Simulation summary

Formula & Functional & Result \\
\hline
thortveitite-type Mg2As2O7 & r²SCAN & hole mass in the heaviest direction 4.23 mₑ; holes' distance to the next band at their edge 0.38 eV; electrons' least distance to the next band, among the states near their edge 3.40 eV; holes' least distance to the next band, among the states near their edge 0.11 eV; distance from the electrons' edge to the other spin's 0.00 eV; distance from the holes' edge to the other spin's 0.00 eV \\
β-HgCu2I4 & r2SCAN+rVV10 & hole mass in the heaviest direction 1.27 mₑ; holes' distance to the next band at their edge 0.00 eV; electrons' least distance to the next band, among the states near their edge 2.06 eV; holes' least distance to the next band, among the states near their edge 0.00 eV \\